Crystal & Space group & Theory & Remark & Result \\
\hline
GaLa$_{2}$Sb & #63 & r2SCAN+rVV10 & - & distance between nearest gallium atoms 2.77 Å; distance between the nearest lanthanum and antimony atoms 3.19 Å \\
C20H22N2NiO10S2 & P-1 & HSE06 hybrid DFT & - & computed smallest direct gap 3.49 eV \\
Ga$_{5}$Re & #64 & r2SCAN meta-GGA & - & resistivity × MFP, worst axis 72.1 ×10⁻¹⁶ Ω m² \\
K2ScIO6 & R-3m & r2SCAN + spin-orbit coupling & - & valence-band spin-splitting energy 0.00 meV; valence-band linear Rashba/Dresselhaus spin-splitting coefficient 0.00 eV Å; spin splitting Δ$_{CB}$ 0.00 meV; spin-splitting coefficient α for conduction electrons 0.00 eV Å \\
Al$_{2}$Ir$_{2}$CoFeTi$_{2}$ & #115 & r2SCAN meta-GGA & - & size of the spin moment per cobalt atom with spin-orbit interaction included 1.39 μ_B \\
InMg$_{2}$Si & #11 & r2SCAN meta-GGA & metallic, and in good metals electrons carry most of the heat & B/G 2.19; longitudinal sound velocity 4.72 km s⁻¹; v$_{t}$ 2.52 km s⁻¹; average sound speed v$_{avg}$ 2.81 km s⁻¹; Debye temperature θ$_{D}$ 303 K; minimum phonon thermal conductivity 0.71 W m-1 K-1 \\
Cr$_{2}$K$_{2}$AsSe$_{6}$ & #12 & r2SCAN+rVV10 & - & mean atomic volume 25.1 Å³ per atom \\
MnYBa$_{2}$S$_{5}$ & #36 & r2SCAN+rVV10 & - & normalized first moment of the occupied S 3p projected density of states about the VBM -2.01 eV \\
OsNaAsO$_{6}$ & #5 & r2SCAN meta-GGA & - & Os 5d PDOS per atom integrated over occupied states 5.0; normalized first moment of the occupied Os 5d projected density of states about the VBM -5.09 eV; As 4s PDOS per atom integrated over occupied states 0.7; normalized first moment of the occupied As 4s projected density of states about the VBM -9.81 eV; As 4p PDOS per atom integrated over occupied states 1.1; normalized first moment of the occupied As 4p projected density of states about the VBM -6.35 eV \\
CaScSn & P4/nmm & r2SCAN meta-GGA & - & mean atomic volume 28.6 Å³ per atom \\
MoSn$_{2}$F$_{8}$ & #2 & r2SCAN+U+rVV10 & - & size of the spin moment per molybdenum atom with spin-orbit interaction included 1.09 μ_B; net spin moment with SOC 2.00 μB per formula unit \\
Cu$_{2}$SmLiP$_{2}$ & #164 & r2SCAN meta-GGA & - & ε″ (interband, 0.5 eV) 3.3; ε″ (interband, 0.75 eV) 10; ε″ (interband, 1 eV) 14; ε″ (interband, 1.25 eV) 17; ε″ (interband, 1.5 eV) 16; ε″ (interband, 2 eV) 14 \\